Q: What does PBE give for a neutral missing Ge atom (site 1 of 5) in Sn2Ge5Si5 (P3m1, no. 156) (36-atom simulation cell) (remark: doubtful: the moment doesn't fit the electron count, so bands are partly filled on this k-mesh)?
A: The total spin magnetic moment of the cell is 0.758 μB and the maximum local spin moment is 0.062 μB.

Q: What does optB88-vdW give for Hg substituting for Al in V2AlC MAX phase (P63/mmc) (1 in 8)?
A: The near-Fermi-level density of states (DOS, window half-width ≈ 0.4 eV) is 0.600 states/eV per atom.

Q: What does vdW-DF-cx give for a sheet of MoSTe (P-3m1) (1 layer) (remark: doubtful)?
A: The IP is 4.43 eV.

Q: What does PBEsol give for the (110) surface plane of aluminium nitride (AlN) (F-43m, no. 216) (9.3 Å slab)?
A: The IP is 5.73 eV.
As measured, AlN (P63mc) has an ionisation energy of 9.5 eV (air-exposed epitaxial film, unchanged after sputter and anneal, synchrotron ARUPS).

Q: What does r2SCAN give for the (11-20) surface plane of α-germanium(II) telluride (R3m, no. 160) (8.5 Å slab) (remark: doubtful: it includes the strain energy of another functional's geometry)?
A: The surface energy is 0.26 J/m2.

Q: What does PBEsol give for LiInF4 (Cmmm, no. 65)?
A: The calculated density is 4.493 g/cm3, the mean nearest-neighbour (NN) spacing is 2.011 Å and the mean Li–neighbor distance (2 nearest neighbors) is 2.003 Å.

Task: estimate the PBEsol result for TiZrN2 (P4/mmm, no. 123).
Answer: near-Fermi-level density of states (DOS, window half-width ≈ 0.4 eV) 0.412 states/eV per atom

Task: estimate the PBEsol result for HfZrC2 (R-3m, no. 166) (biaxially strained by +1% in the (0001) plane ({111} in cubic notation)).
Answer: near-Fermi-level density of states (DOS, window half-width ≈ 0.4 eV) 0.161 states/eV per atom

Q: What does LDA give for Pb on the In site in CuInSSe (P3m1, no. 156) (1 out of 9) (remark: doubtful: it includes the strain energy of another functional's geometry)?
A: The energy of substitution is 0.36 eV.

Q: What does MACE-MPA-0 (machine-learned potential) give for Sn on the Sb site (site 1 of 3) in a sheet of BiSb3Se6 (1 out of 6)?
A: The energy of substitution is -0.37 eV.

Task: estimate the PET-MAD-S 1.6 (machine-learned potential) result for SnGe (P3m1, no. 156).
Answer: E_f 0.09 eV/atom

Task: estimate the PBE+D3(BJ) result for a neutral missing Se atom in TiSSe (P-3m1, no. 164) (24 atoms per supercell, pure elements as reference).
Answer: E_f 2.91 eV

Task: estimate the r2SCAN result for As on the Si site (site 1 of 7) in SnSi7 (P3m1, no. 156) (1 out of 28).
Answer: near-Fermi-level density of states (DOS, window half-width ≈ 0.4 eV) 0.123 states/eV per atom

Task: estimate the PBE+D3(BJ) result for a neutral missing S atom (site 2 of 3) in ZrSnS3Se (P3m1, no. 156) (24 atoms per supercell, pure elements as reference).
Answer: E_f 3.88 eV

Task: estimate the PBEsol result for the (110) surface plane of TiTaRu2 (P4/mmm, no. 123) (4.3 Å slab).
Answer: mean nearest-neighbour (NN) spacing 2.551 Å, z_max − z_min of the slab's atomic positions 2.162 Å and closest atom–atom distance 2.548 Å

Task: estimate the PBEsol result for Ti5MoIr6 (Pm, no. 6).
Answer: near-Fermi-level density of states (DOS, window half-width ≈ 0.4 eV) 0.727 states/eV per atom

Task: estimate the PBEsol result for In2Ga2P3As (R3m).
Answer: calculated energy of the lowest unoccupied state relative to the highest occupied state 0.000 eV

Q: What does HSE06@PBE give for the (100) surface plane of β-gallium sesquioxide (6.0 Å slab)?
A: The calculated electronic band gap is 3.92 eV.
In experiments on bulk Ga2O3 (β, C2/m), the optical gap is 4.7 eV (single crystal, (100) face, UV transmission).

Q: What does HSE06 give for the (010) surface of marcasite-type RuAs2 (Pnnm) (9.3 Å film) (remark: doubtful: the step to a band edge, which was taken from another method's bands, may not hold here)?
A: The IP is 5.18 eV.

Q: What does PBEsol give for a neutral F interstitial in HfZrTiGeO8 (I-4) (24-atom cell, from the pure elements)?
A: The E_f is 1.13 eV.

Q: What does LDA give for AlB3P2As2 (R3m, no. 160)?
A: The a is 3.406 Å and the unit cell dimension c is 34.21 Å.

Q: What does vdW-DF-cx give for Sn on the As site in Ga3NPAs (P3m1, no. 156) (1 out of 4) (remark: doubtful: it includes the strain energy of another functional's geometry)?
A: The energy of substitution is 1.45 eV.

Q: What does PBE give for the (001) surface plane of TaNb2C3 (Immm, no. 71) (9.5 Å slab)?
A: The near-Fermi-level density of states (DOS, window half-width ≈ 0.2 eV) is 0.397 states/eV per atom.

Q: What does PBE give for LuScSi2O7 (C2, no. 5)?
A: The a is 6.663 Å, the length of lattice vector b is 8.714 Å and the unit cell dimension c is 4.740 Å.